Simulation summary

Formula & Symmetry & System & Method & Remark & Result \\
\hline
SiO$_2$ layer on the 4H-SiC(1$\bar{1}$00) surface & - & Si atom (bonded to 2 O at 1.64 to 1.66 Å, 1 C at 1.97 Å and 1 Si at 2.48 Å; 1.4 Å from the defect's centre; 1.6 Å into the amorphous SiO2 from the interface) at an O vacancy (charge 0; 2.6 Å into the amorphous SiO2 from the interface) in a stack & PBEsol ΔSCF on HSE06 geometries & atoms' shifts narrowly missed their lab check; one small model of the interface; the frozen core made Si's shifts 12% too large in test molecules & change in the same atom's Si 2p binding energy on introducing the defect -0.43 eV; Si 2p chemical shift due to initial-state effects, relative to the same atom in the defect-free system 0.01 eV; core-hole screening contribution to the Si 2p shift with respect to the same atom in the absence of the defect -0.44 eV \\
4H-SiC & P6$_3$mc & Rh$_\text{i}$ defect, 4H polytype, charge -1, atom: Si with 4 C at 1.76 to 1.89 Å, 3.8 Å from the defect & HSE06 ΔSCF on r²SCAN geometries & such values missed their lab check; the frozen core may make Si's shifts 10 to 20% too large & Si 2p core-level shift relative to the same site in the perfect crystal -0.72 eV; ΔE$_B$(Si 2p) relative to the perfect-crystal Si site average -0.70 eV \\